Computed values

Crystal & Symmetry & Case & Theory & Remark & Result \\
\hline
zinc-blende boron nitride & - & B self-interstitial ($\mathrm{B_{i}}$), charge 0, C2v symmetry, local vibrational mode: the 3rd highest of 3 & RPBE at r2SCAN's lattice & may lie within the host's longitudinal optical band & harmonic vibrational frequency 1346 cm-1 \\
the transition state for diffusion of H into the N-terminated ε-TaN(10-11) surface & - & the most weakly bound atom of an adsorbed layer of 9.5 H atoms/nm² (8 per cell), with the others left on the surface, between its most stable site up to 2.15 Å deep and that 2.15 to 4.3 Å deep & rev-vdW-DF2 & - & h_H above the clean-surface top atomic plane -2.36 Å; shortest H–N distance 1.09 Å; shortest distance from this hydrogen atom to another hydrogen atom of the layer 2.78 Å; Bader net atomic charge Q(H) 0.27 e \\
bilayer of GaSe-type Ga2SSe (S-Ga-Ga-Se from the bottom) on HfS2 midway between AbC AccA and AbC BaaB stacking & - & stacking sequence read from the bottom up, capital letters denote anions, lattice-matched by strain & LDA & not checked against measurements & energy relative to AbC AccA stacking 20.44 meV per unit cell; interlayer spacing d (between the facing atomic planes) 3.050 Å; potential step ΔV (upper minus lower vacuum) 244.7 mV \\
amorphous SiO2 on monolayer MoS2 & - & O vacancy (charge 0; 1.8 Å into the amorphous SiO2 from the interface; nearest its centre are Si at 1.3 Å, Si at 1.6 Å and O at 2.2 Å) in a stack & PBEsol on HSE06+D3(BJ) geometries & atoms' shifts narrowly missed their lab check; one small model of the interface & defect-induced Si 2p BE shift in the initial-state approximation (one atom, 1.3 Å from the defect center) -0.33 eV; defect-induced Si 2p BE shift in the initial-state approximation (one atom, 1.6 Å from the defect center) -0.32 eV; defect-induced O 1s BE shift in the initial-state approximation (one atom, 2.2 Å from the defect center) -0.03 eV; defect-induced O 1s BE shift in the initial-state approximation (one atom, 2.4 Å from the defect center) 0.05 eV; defect-induced O 1s BE shift in the initial-state approximation (one atom, 2.6 Å from the defect center) -0.04 eV; mean defect-induced chemical shift of the oxygen 1s binding energy (initial state, 2 atoms, lower-valued of 2 environments at 2.7 Å from the defect centre) -0.11 eV \\
molybdenum disilicide (MoSi$_2$) & P6$_2$22, hexagonal & in the C40 form & r²SCAN & treated as a metal, though r2SCAN gives it a small gap & lattice parameter a 4.584 Å; lattice constant c 6.577 Å \\
reaction Cu(dmap)2* → Cu(CH3N(CH2)CH2CH(CH3)O)(dmap)* + H* on Al/Cu-terminated θ-CuAl2(101) & - & dmap: 1-dimethylamino-2-propoxide & optB88-vdW//rev-vdW-DF2 & the same calculation in rev-vdW-DF2 missed its lab check; it probably has a faster way to split & apparent activation energy relative to the gas-phase reactant -2.27 eV \\
adsorbed CH$_2$NHC on Co/Si-terminated CoSi$_2$(110) & - & - & r2SCAN+rVV10//rev-vdW-DF2 & the same calculation in rev-vdW-DF2 missed its lab check & reaction energy to form it from the gases CH$_4$, NH$_3$ and H$_2$ 2.93 eV \\
isolated Au(ads) at step B (triangular microfacet) of Al(111) & - & - & transition-state theory on r2SCAN+rVV10 & this method missed its lab check on barriers & step-down hop rate per path at 25 °C 6.3e+07 s⁻¹; step-down hop rate per path at 100 °C 4.9e+08 s⁻¹; step-down hop rate per path at 250 °C 5.1e+09 s⁻¹; step-down hop rate per path at 400 °C 1.8e+10 s⁻¹ \\
amorphous ternary oxide containing indium and gallium in a mole ratio of 3 to 1 & - & Ga atom (bonded to 5 O; to 4 O without the defect; 3.21 Å from the defect) at an O vacancy (charge +2; the missing O was bonded to 2 In and 1 Ga; nearest metals In at 2.3 Å, Ga at 2.3 Å, In at 2.4 Å, Ga at 3.2 Å and In at 3.4 Å) & r²SCAN & such values missed their lab check; a learned potential made the glass; includes a lasting rearrangement of the glass & NQCC C_Q for Ga-71 -9.0 MHz; η$_Q$ 0.68 \\
amorphous ternary oxide containing gallium and zinc in a mole ratio of 2 to 1 & - & Ga atom (neighbours O at 1.83, 1.84, 1.88 and 1.92 Å; nearest metal Ga at 3.09 Å; 2.63 Å from the defect) at an O vacancy (charge +2; the missing O was bonded to 2 Ga and 1 Zn; nearest metals Ga at 2.3 Å, Ga at 2.5 Å, Ga at 2.6 Å, Zn at 3.1 Å and Ga at 3.4 Å) & HSE06 on r2SCAN geometries & such values missed their lab check; a learned potential made the glass & NQCC C_Q for Ga-71 -19.5 MHz; η$_Q$ 0.27 \\
bare Pd(111) & - & ordered monolayer of the phosphonic acid C4H11O3P (R-PO(OH)2 → RPO3H* + ½ H2, R = butyl), 4.36 molecules per nm², 2 per cell & r2SCAN+rVV10 on rev-vdW-DF2 geometries & this kind of calculation missed its lab check; r2SCAN+rVV10's magnetism here may be an artefact; such changes were mostly too negative & work function change upon coating -1.10 eV \\
(101)-oriented α-cristobalite SiO$_2$ with a single-silanol surface concentration of 4.9 × 10¹⁴ cm⁻² & - & C atom (in C12H14O3Y; bonded to 3 C and Y; C-C 1.41 to 1.49 Å, C-Y 2.71 Å) of the adsorbed product of the step O-Y(MeCp)2* + O3 → O-Y(MeCp)(MeCpO3)* (earlier: Y(MeCp)3 binds at O-H and loses MeCp as MeCpH), adsorbate coverage of 0.61 per nm² & r2SCAN+rVV10 & the product may have lower forms & height above the topmost non-hydrogen atom of the adsorbate-free surface 3.3 Å \\